Relaxed structures from a DFT study of MoO2Cl2 adsorbed on Mo(110) precovered with 10.7 CO per nm²

They can include metastable forms and reference structures, such as a clean host or a free molecule. Learned potentials proposed many of the starting structures, and made any amorphous part.

A slab (C12Cl2Mo65O14), relaxed in rev-vdW-DF2 with the first 32 atoms held:
93
Lattice="10.9074 0 0 -3.6358 10.2836 0 0 0 27.5" pbc="T T F"
Mo 0 0 6
Mo 2.727 0 6
Mo 5.454 0 6
Mo 8.181 0 6
Mo -0.909 2.571 6
Mo 1.818 2.571 6
Mo 4.545 2.571 6
Mo 7.272 2.571 6
Mo -1.818 5.142 6
Mo 0.909 5.142 6
Mo 3.636 5.142 6
Mo 6.363 5.142 6
Mo -2.727 7.713 6
Mo 0 7.713 6
Mo 2.727 7.713 6
Mo 5.454 7.713 6
Mo 0.909 1.285 8.226
Mo 3.636 1.285 8.226
Mo 6.363 1.285 8.226
Mo 9.089 1.285 8.226
Mo 0 3.856 8.226
Mo 2.727 3.856 8.226
Mo 5.454 3.856 8.226
Mo 8.181 3.856 8.226
Mo -0.909 6.427 8.226
Mo 1.818 6.427 8.226
Mo 4.545 6.427 8.226
Mo 7.272 6.427 8.226
Mo -1.818 8.998 8.226
Mo 0.909 8.998 8.226
Mo 3.636 8.998 8.226
Mo 6.363 8.998 8.226
Mo 2.726 0.002 10.429
Mo 8.155 0.003 10.424
Mo 4.547 2.585 10.44
Mo 5.435 7.736 10.444
Mo 8.171 7.706 10.409
Mo 1.823 10.278 10.437
Mo -0.9 2.571 10.486
Mo 1.812 2.568 10.48
Mo 7.291 2.568 10.458
Mo -1.792 5.128 10.482
Mo 0.917 5.122 10.472
Mo 3.633 5.144 10.463
Mo 6.374 5.168 10.451
Mo -0.001 7.69 10.465
Mo 2.719 7.702 10.461
Mo 7.255 10.273 10.473
Mo -0.961 6.464 12.6
Mo 7.228 6.494 12.579
Mo 6.377 8.978 12.573
Mo 3.694 1.235 12.665
Mo 1.007 1.305 12.747
Mo 6.367 1.263 12.69
Mo 5.46 3.828 12.695
Mo 0.006 3.864 12.749
Mo 8.117 3.861 12.689
Mo 4.571 6.446 12.699
Mo -1.837 8.991 12.68
Mo 0.917 8.982 12.682
Mo 3.643 9.011 12.695
Mo 9.142 1.306 12.752
Mo 2.781 3.782 12.752
Mo 1.847 6.4 12.774
O 0.25 5.62 14.016
O 8.319 5.627 14.079
C 9.262 2.794 14.222
C 1.786 0.156 14.383
C 9.867 0.332 14.377
C 6.481 3.394 14.394
C 4.072 3.452 14.413
C 5.559 6.05 14.426
C -1.405 8.098 14.419
C 4.421 0.749 14.498
C 7.11 0.704 14.497
C 2.835 5.968 14.497
C 1.489 8.384 14.534
C 4.337 8.425 14.504
Cl 1.297 2.998 14.63
Mo -1.216 4.686 14.984
O 9.408 2.793 15.528
O 6.75 3.367 15.536
O 5.89 5.97 15.54
O -1.319 7.738 15.528
O 6.454 10.267 15.468
O 1.857 0.234 15.555
O 7.289 0.626 15.643
O 4.553 0.66 15.65
O 4.055 3.37 15.583
O 2.945 5.832 15.649
O 4.549 8.321 15.64
O 1.586 8.249 15.684
Cl -0.446 5.101 17.093

A slab (C12Cl2Mo65O14), relaxed in rev-vdW-DF2 with the first 32 atoms held:
93
Lattice="10.9074 0 0 -3.6358 10.2836 0 0 0 27.5" pbc="T T F"
Mo 0 0 6
Mo 2.727 0 6
Mo 5.454 0 6
Mo 8.181 0 6
Mo -0.909 2.571 6
Mo 1.818 2.571 6
Mo 4.545 2.571 6
Mo 7.272 2.571 6
Mo -1.818 5.142 6
Mo 0.909 5.142 6
Mo 3.636 5.142 6
Mo 6.363 5.142 6
Mo -2.727 7.713 6
Mo 0 7.713 6
Mo 2.727 7.713 6
Mo 5.454 7.713 6
Mo 0.909 1.285 8.226
Mo 3.636 1.285 8.226
Mo 6.363 1.285 8.226
Mo 9.089 1.285 8.226
Mo 0 3.856 8.226
Mo 2.727 3.856 8.226
Mo 5.454 3.856 8.226
Mo 8.181 3.856 8.226
Mo -0.909 6.427 8.226
Mo 1.818 6.427 8.226
Mo 4.545 6.427 8.226
Mo 7.272 6.427 8.226
Mo -1.818 8.998 8.226
Mo 0.909 8.998 8.226
Mo 3.636 8.998 8.226
Mo 6.363 8.998 8.226
Mo 2.72 0.004 10.447
Mo 4.544 2.583 10.442
Mo 7.274 2.565 10.438
Mo 5.43 7.733 10.427
Mo 8.15 7.722 10.433
Mo 1.815 10.273 10.437
Mo 4.537 10.263 10.419
Mo 0.005 0.003 10.455
Mo 1.816 2.575 10.486
Mo 10.004 2.552 10.487
Mo -1.797 5.128 10.472
Mo 0.918 5.123 10.459
Mo 3.634 5.143 10.462
Mo 6.377 5.164 10.458
Mo -0.006 7.693 10.458
Mo 2.717 7.699 10.462
Mo 9.129 1.3 12.628
Mo -0.973 6.449 12.588
Mo 7.231 6.472 12.579
Mo 3.679 1.241 12.661
Mo 6.386 1.271 12.672
Mo 5.481 3.831 12.685
Mo 0.039 3.856 12.732
Mo 8.166 3.858 12.674
Mo 4.552 6.424 12.69
Mo -1.822 8.998 12.674
Mo 0.912 8.98 12.694
Mo 3.651 9.011 12.697
Mo 6.354 9.017 12.686
Mo 0.962 1.272 12.809
Mo 2.808 3.793 12.787
Mo 1.834 6.385 12.77
O 0.218 5.585 14.007
C 9.374 2.681 14.145
O 8.36 5.616 14.087
C 7.212 0.717 14.447
C 4.058 3.383 14.424
C 6.519 3.367 14.358
C 5.49 5.949 14.424
C -1.056 8.194 14.354
C 1.587 0.316 14.519
C 4.374 0.675 14.487
C 2.821 5.933 14.489
C 1.668 8.406 14.484
C 4.413 8.47 14.498
C 7.077 8.517 14.523
Cl 1.309 3.076 14.669
Mo -1.219 4.587 14.981
O 9.516 2.662 15.455
O 6.837 3.351 15.491
O 5.8 5.852 15.542
O -0.915 7.843 15.463
O 4.536 0.58 15.635
O 7.479 0.663 15.578
O 4.102 3.291 15.592
O 2.923 5.79 15.642
O 1.798 8.293 15.636
O 4.537 8.332 15.646
O 7.274 8.278 15.639
O 1.705 0.228 15.676
Cl -0.691 5.089 17.139

A slab (C12Cl2Mo65O14), relaxed in rev-vdW-DF2 with the first 32 atoms held:
93
Lattice="10.9074 0 0 -3.6358 10.2836 0 0 0 27.5" pbc="T T F"
Mo 0 0 6
Mo 2.727 0 6
Mo 5.454 0 6
Mo 8.181 0 6
Mo -0.909 2.571 6
Mo 1.818 2.571 6
Mo 4.545 2.571 6
Mo 7.272 2.571 6
Mo -1.818 5.142 6
Mo 0.909 5.142 6
Mo 3.636 5.142 6
Mo 6.363 5.142 6
Mo -2.727 7.713 6
Mo 0 7.713 6
Mo 2.727 7.713 6
Mo 5.454 7.713 6
Mo 0.909 1.285 8.226
Mo 3.636 1.285 8.226
Mo 6.363 1.285 8.226
Mo 9.089 1.285 8.226
Mo 0 3.856 8.226
Mo 2.727 3.856 8.226
Mo 5.454 3.856 8.226
Mo 8.181 3.856 8.226
Mo -0.909 6.427 8.226
Mo 1.818 6.427 8.226
Mo 4.545 6.427 8.226
Mo 7.272 6.427 8.226
Mo -1.818 8.998 8.226
Mo 0.909 8.998 8.226
Mo 3.636 8.998 8.226
Mo 6.363 8.998 8.226
Mo 2.729 0.004 10.442
Mo 5.446 0.003 10.446
Mo 1.841 2.573 10.44
Mo 7.268 2.575 10.442
Mo 5.427 7.735 10.426
Mo 8.167 7.711 10.449
Mo -3.632 10.282 10.446
Mo 4.534 10.266 10.415
Mo 9.992 2.544 10.468
Mo 4.542 2.59 10.454
Mo -1.797 5.132 10.469
Mo 0.913 5.129 10.475
Mo 3.627 5.15 10.48
Mo 6.377 5.168 10.47
Mo 0.003 7.698 10.454
Mo 2.716 7.712 10.46
Mo 9.092 1.308 12.637
Mo 0.109 3.736 12.63
Mo -0.942 6.45 12.636
Mo 7.236 6.48 12.591
Mo 0.911 1.233 12.684
Mo 3.637 1.292 12.679
Mo 6.384 1.302 12.674
Mo 5.481 3.855 12.698
Mo 8.225 3.913 12.687
Mo 4.553 6.438 12.699
Mo -1.801 9 12.684
Mo 0.923 9.031 12.681
Mo 3.658 9.028 12.691
Mo 6.357 9.018 12.675
Mo 2.748 3.818 12.801
Mo 1.797 6.418 12.786
O 8.424 5.649 14.041
C 9.477 2.724 14.103
O 0.224 6.08 14.243
C 3.981 3.427 14.441
C 6.509 3.388 14.377
C 5.531 5.979 14.417
C 4.261 0.759 14.539
C 7.196 0.774 14.46
C 2.918 6.092 14.481
C -0.978 8.52 14.469
C 7.197 8.547 14.47
C 1.769 8.58 14.471
C 4.531 8.563 14.469
C 1.323 0.729 14.625
Mo -0.985 4.681 14.905
Cl 1.273 3.617 14.969
O 9.576 2.761 15.404
O 6.835 3.364 15.501
O 5.856 5.901 15.532
O 7.467 0.718 15.589
O 4.08 3.38 15.609
O 3.029 6.005 15.638
O -0.806 8.333 15.602
O 7.381 8.312 15.593
O 4.675 8.442 15.618
O 1.927 8.486 15.619
O 4.407 0.658 15.686
O 1.407 0.603 15.771
Cl -0.936 5.245 17.122

A slab (C12Cl2Mo65O14), relaxed in rev-vdW-DF2 with the first 32 atoms held:
93
Lattice="10.9074 0 0 -3.6358 10.2836 0 0 0 27.5" pbc="T T F"
Mo 0 0 6
Mo 2.727 0 6
Mo 5.454 0 6
Mo 8.181 0 6
Mo -0.909 2.571 6
Mo 1.818 2.571 6
Mo 4.545 2.571 6
Mo 7.272 2.571 6
Mo -1.818 5.142 6
Mo 0.909 5.142 6
Mo 3.636 5.142 6
Mo 6.363 5.142 6
Mo -2.727 7.713 6
Mo 0 7.713 6
Mo 2.727 7.713 6
Mo 5.454 7.713 6
Mo 0.909 1.285 8.226
Mo 3.636 1.285 8.226
Mo 6.363 1.285 8.226
Mo 9.089 1.285 8.226
Mo 0 3.856 8.226
Mo 2.727 3.856 8.226
Mo 5.454 3.856 8.226
Mo 8.181 3.856 8.226
Mo -0.909 6.427 8.226
Mo 1.818 6.427 8.226
Mo 4.545 6.427 8.226
Mo 7.272 6.427 8.226
Mo -1.818 8.998 8.226
Mo 0.909 8.998 8.226
Mo 3.636 8.998 8.226
Mo 6.363 8.998 8.226
Mo 2.724 0.013 10.434
Mo 5.454 0.003 10.441
Mo 4.552 2.588 10.414
Mo 9.995 2.561 10.43
Mo -1.799 5.106 10.442
Mo 0.927 5.13 10.444
Mo 3.639 5.162 10.423
Mo 6.351 5.154 10.443
Mo 10.895 0.004 10.455
Mo 1.819 2.577 10.451
Mo 7.273 2.575 10.457
Mo 0.005 7.711 10.49
Mo 2.736 7.71 10.47
Mo 5.454 7.715 10.478
Mo 8.171 7.717 10.477
Mo 4.542 10.281 10.462
Mo 5.413 3.853 12.649
Mo 8.213 3.865 12.625
Mo 7.326 6.342 12.595
Mo -1.868 9.025 12.616
Mo 3.567 1.211 12.668
Mo 0.883 1.312 12.658
Mo 6.295 1.288 12.683
Mo 9.054 1.305 12.696
Mo 2.744 3.816 12.681
Mo 0.012 3.853 12.691
Mo 1.867 6.333 12.659
Mo -0.875 6.41 12.676
Mo 0.799 8.92 12.708
Mo 3.515 9.016 12.728
Mo 4.579 6.489 12.811
Mo 6.286 9.046 12.82
O 6.208 7.3 13.944
C -0.56 8.009 14.124
O -3.079 9.194 14.29
C 5.459 1.984 14.414
C 8.272 2.038 14.425
C 2.484 9.533 14.414
C 2.95 0.734 14.546
C 4.766 4.607 14.45
C 5.263 9.765 14.46
C 0.155 1.566 14.555
C -0.489 4.315 14.59
C 3.86 7.186 14.586
C 2.248 3.568 14.651
C 1.429 6.347 14.668
Cl 7.657 5.098 14.804
Mo -2.521 7.474 14.868
O -0.723 8.032 15.439
O 2.139 9.622 15.528
O 5.278 2.093 15.562
O 8.087 2.259 15.556
O 4.671 4.731 15.606
O 5.132 9.83 15.618
O 2.754 0.526 15.668
O -0.011 1.568 15.7
O -0.614 4.405 15.739
O 3.817 7.353 15.731
O 2.136 3.465 15.794
O 1.284 6.334 15.81
Cl 7.699 7.322 17.06

A slab (C12Cl2Mo65O14), relaxed in rev-vdW-DF2 with the first 32 atoms held:
93
Lattice="10.9074 0 0 -3.6358 10.2836 0 0 0 27.5" pbc="T T F"
Mo 0 0 6
Mo 2.727 0 6
Mo 5.454 0 6
Mo 8.181 0 6
Mo -0.909 2.571 6
Mo 1.818 2.571 6
Mo 4.545 2.571 6
Mo 7.272 2.571 6
Mo -1.818 5.142 6
Mo 0.909 5.142 6
Mo 3.636 5.142 6
Mo 6.363 5.142 6
Mo -2.727 7.713 6
Mo 0 7.713 6
Mo 2.727 7.713 6
Mo 5.454 7.713 6
Mo 0.909 1.285 8.226
Mo 3.636 1.285 8.226
Mo 6.363 1.285 8.226
Mo 9.089 1.285 8.226
Mo 0 3.856 8.226
Mo 2.727 3.856 8.226
Mo 5.454 3.856 8.226
Mo 8.181 3.856 8.226
Mo -0.909 6.427 8.226
Mo 1.818 6.427 8.226
Mo 4.545 6.427 8.226
Mo 7.272 6.427 8.226
Mo -1.818 8.998 8.226
Mo 0.909 8.998 8.226
Mo 3.636 8.998 8.226
Mo 6.363 8.998 8.226
Mo 5.442 0.008 10.418
Mo 7.26 2.579 10.418
Mo 9.078 5.15 10.418
Mo -0.011 7.72 10.417
Mo 8.181 0.001 10.487
Mo -0.909 2.571 10.488
Mo 1.838 2.557 10.459
Mo 4.548 2.569 10.458
Mo 0.909 5.142 10.488
Mo 3.656 5.128 10.458
Mo 6.366 5.139 10.458
Mo -2.723 7.71 10.457
Mo 2.727 7.713 10.487
Mo 5.474 7.699 10.457
Mo -3.616 10.271 10.457
Mo -0.905 10.282 10.457
Mo 9.064 1.305 12.625
Mo -0.026 3.876 12.625
Mo 1.792 6.448 12.625
Mo 3.61 9.018 12.624
Mo 0.916 1.281 12.684
Mo 3.656 1.273 12.711
Mo 6.365 1.286 12.661
Mo 5.474 3.844 12.712
Mo 2.735 3.852 12.685
Mo 8.184 3.856 12.661
Mo -0.905 6.427 12.661
Mo 4.553 6.423 12.683
Mo 7.292 6.415 12.71
Mo -1.796 8.985 12.707
Mo 0.912 8.999 12.66
Mo 6.371 8.993 12.682
C -0.034 1.96 14.338
C 1.784 4.525 14.339
C 3.593 7.093 14.331
C 5.416 9.668 14.329
C 2.981 1.758 14.572
C 4.795 4.331 14.57
C 6.602 6.907 14.561
C -2.472 9.477 14.564
C 6.174 1.432 14.695
C 7.975 4.014 14.694
C -1.114 6.584 14.695
C 0.715 9.15 14.694
O -0.409 2.233 15.415
O 1.414 4.79 15.421
O 3.214 7.354 15.411
O 5.039 9.929 15.411
O 2.792 1.893 15.71
O 4.606 4.47 15.708
O 6.405 7.045 15.699
O -2.66 9.617 15.701
O 6.109 1.481 15.846
O 7.903 4.07 15.844
O -1.184 6.638 15.845
O 0.649 9.202 15.845
O 10.186 0.409 18.115
O 7.639 8.225 18.417
Cl 4.402 8.296 18.461
Mo 6.393 9.233 18.949
Cl 6.62 9.603 21.163
